orthorhombic Sr3Ga2P4 [#58] by r2SCAN+rVV10 → electric field gradient Vzz at Ga -2.92 ×10²¹ V/m², EFG asymmetry (Ga) 0.62, absolute value of eQV_zz/h at the gallium nucleus 12.1 MHz, Ga NQR frequency ν_NQR (highest line) 6.42 MHz